Simulation summary

| compound | space group | system | method | remark | result |
|---|---|---|---|---|---|
| a-InGaZnO4 model prepared by cooling at 3 K/ps | - | O atom (bonded to 2 In and 2 Zn at 2.04 to 2.17 Å), defect-free quenched configuration #5 | LAK on r²SCAN geometries | such values missed their lab check; a learned potential made the glass | ¹⁷O QCC (C_Q) 3.10 MHz |
| baddeleyite (zirconia) | - | point defect O_i, charge +1, spin 1/2, about C1 symmetry, nucleus: Zr with 7 O at 2.07 to 2.27 Å, 3.25 Å from the atom with the most spin | r²SCAN on HSE06 geometries | this charge is never the stable one; the isotropic part lacks core polarization; in a test radical the isotropic part was over 25% off the all-electron value | ⁹¹Zr anisotropic hyperfine coupling constant b (A∥ = a + 2b) -0.44 MHz |
| a-Ga-Zn-O (cation ratio Ga:Zn = 1:2) | - | O atom (neighbours Ga at 1.87 Å (which has 4 O), Zn at 1.97 Å (4 O), Zn at 2.02 Å (4 O), Zn at 2.05 Å (4 O); 3.07 Å from the defect) at an O vacancy holding one H (charge +1; as H on metal; the missing O was bonded to 4 Zn; nearest metals Zn at 1.8 Å, Zn at 2.0 Å, Zn at 2.5 Å, Zn at 3.0 Å and Ga at 3.0 Å) | HSE06 ΔSCF on r²SCAN geometries | not checked against measurements; a learned potential made the glass; without the cell's charged background, about 0.2 eV higher per unit of positive charge | E_B(O 1s) − ⟨E_B(O 1s, defect-free film)⟩ 0.50 eV |
| amorphous In-Ga oxide (In:Ga = 1:2) | - | In atom (neighbours O at 1.99, 2.07, 2.13 and 2.27 Å; nearest metal Ga at 3.00 Å; 2.29 Å from the defect) at an O vacancy (charge +1; the missing O was bonded to 4 In; nearest metals In at 2.2 Å, In at 2.3 Å, In at 2.3 Å, Ga at 3.3 Å and Ga at 3.6 Å) | LAK on r²SCAN geometries | a learned potential made the glass; it may ionize in a larger cell; this form is never the stable one in HSE06 | N_s↑ − N_s↓ in the atom's PAW sphere 0.040 electrons; on-site p spin magnetisation within the PAW radius 0.025 electrons; net spin of d character in the atom's projector augmented-wave sphere 0.008 electrons |
| the gas-phase dissociative ionization e⁻ + SiCl2(OMe2) → SiCl(OMe2) + Cl⁺ + 2 e⁻ | - | - | PBE0-D3(BJ)//ωB97X-D3(BJ) | not checked against measurements | minimum energy thermochemically required for the reaction at 0 K 17.33 eV |
| ZnEt2 adsorbed on α-cristobalite SiO2(101) with 2.4 OSiMe3 and 2.4 OH per nm² | - | molecular adsorption, coverage 0.61 nm⁻² | r²SCAN+rVV10 | distant slab atoms move, so it may depend on the cell's size; one of several forms of this termination | shortest bond length between an Zn atom of the adsorbate and an O atom of the surface 2.48 angstrom; largest adsorption-induced change in Zn-C bond length 0.016 angstrom |
| a Si vacancy near the interface of pseudomorphic Si0.75Ge0.25 on Si(001) | - | 4.8 Å into the Si0.75Ge0.25 from interface 1, at a site bonded to 4 Si | HSE06 | one site in one model; shallow levels aren't counted; a nearby site is lower; a lower state of another sort isn't counted; includes a wider rearrangement of the stack | energetically favoured charge state with E_F at the top of the Si0.75Ge0.25 valence band 0.00 e; thermodynamically stable charge state at E_F = E_CBM in Si0.75Ge0.25 -2 e |
| 3C-gallium phosphide | - | point defect P_i, charge +1, atom: P with 1 P at 2.19 Å and 3 Ga at 2.35 to 2.45 Å, bonded to the defect's own P | r2SCAN | - | P Bader charge q (ground state) -0.58 e; Bader charge difference Δq of P (defective minus pristine crystal) 0.22 e |
| clean α-Al2O3(0001) slab | - | C atom (bonded to 2 H, N and C; one of 4 alike) of intact adsorbed Hf(NEtMe)4, at a coverage of 0.73/nm² | r²SCAN ΔSCF on r²SCAN+rVV10 geometries | its lab check passed, but had no case like this | C 1s XPS binding energy referred to the vacuum level of the surface before adsorption and calibrated to a single measured peak 290.52 eV |
| clean C54-TiSi2(001) | - | F atom (in F4Mo; bonded to Mo, and to Ti of the surface; one of 2 alike) of reacted MoF6 (split into F4Mo (on Si and Ti) and 2 × F (on Ti)), at a coverage of 0.64/nm² | PBEsol ΔSCF on r²SCAN+rVV10 geometries | not checked against measurements; the thin slab distorts; the surface is metastable, as it has a lower form; other products may be lower | F 1s binding energy shift relative to F bonded to Mo in gas-phase MoF6 (work function of the adsorbate-free surface added) -4.32 eV |
| dissociation of TeBr3⁻ into TeBr2 and Br⁻ in the gas phase | - | - | ωB97M-V//ωB97X-D3(BJ) | not checked against measurements | dissociation energy at 0 K 1.56 eV |
| gaseous WHF | - | name: fluorohydridotungsten | binary-encounter-Bethe (BEB) theory on Hartree-Fock orbitals with an ωB97M-V threshold | not checked against measurements; Hartree-Fock's electronic state may differ from DFT's | maximum total electron ionization cross section σ_max 6.67 Å²; position of the maximum in the electron ionisation cross-section 76 eV |
| CoAl | Pm-3m | free-standing 0.4 nm thick (110) film, 2 atomic layers, 300 K, current along [1-10] | r²SCAN on rescaled PBEsol geometries | not checked against measurements; functionals differ widely on its moments | G_ball/W 5.23 G₀/nm; ballistic electrical conductance divided by cross-section area 1.02 ×10¹⁵ S/m²; ballistic conductance per unit area normalised by its bulk value 2.68; conductivity normalised by its bulk value at the same constant τ 3.10; ratio of majority-spin to total ballistic conductance 55 % |
| diamond-cubic Ge | Fd-3m | Si on Ge's site next to interstitial H, at the measured lattice, charge -1, C3v symmetry, local vibrational mode: the 3rd highest of 3, 2-fold degenerate | r2SCAN | the cell may be too small | harmonic vibrational frequency 413 1/cm; harmonic vibrational frequency (64-site supercell, single k-point) 404 1/cm; harmonic frequency with the defect's ²⁸Si replaced by ³⁰Si 402 1/cm |
| gas-phase reaction Cu(dmamp)2 → Cu(dmamp) + dmamp | - | dmamp: 1-dimethylamino-2-methyl-2-propoxo | a collision-limit estimate on ωB97M(2)//PBE0-D3(BJ) | not checked against measurements | log10 of the upper limit to the high-pressure-limit rate constant (s⁻¹) at 200 °C -16.9; log10 of the upper limit to the high-pressure-limit rate constant (s⁻¹) at 300 °C -10.2; log10 of the upper limit to the high-pressure-limit rate constant (s⁻¹) at 400 °C -5.4 |
| clean molybdenum (110) surface | - | reaction SiCl4 → SiCl3* + Cl* (dissociative adsorption), slab model with a 1.12 nm² lateral cell | rev-vdW-DF2//r²SCAN+rVV10 | r2SCAN+rVV10 missed its lab check on barriers | surface reaction barrier from the adsorbed reactant, E_act 0.05 eV; transition-state energy relative to the separated reactants -0.60 eV; maximum uphill energy along the reaction pathway, from any state to any later one 0.05 eV |